{"compound": "bare TiN(100) versus amorphous SiO2 with 4.1 OH per nm²", "system": "initial uptake of tetrakis(dimethylamido)molybdenum after the inhibitor acetylacetone (enol) (100 Pa; a layer with a one-molecule gap in each cell wherever it stays), precursor at 10 Pa", "method": "transition-state theory on r2SCAN+rVV10 (no better than guessing on published processes)", "remark": "this method missed its lab check on sticking probabilities; first steps on ideal surfaces, not a film's selectivity; one patch of a glass that a learned potential made; the slab has a lower form; this approach missed its lab check on selectivity; uptake on SiO2 may be too high; uptake on TiN(100) is rough", "log10(rate on TiN(100) / rate on SiO₂) at 150 °C": -30.1, "log10(rate on TiN(100) / rate on SiO₂) at 250 °C": -26.4, "log10(rate on TiN(100) / rate on SiO₂) at 350 °C": -24.8}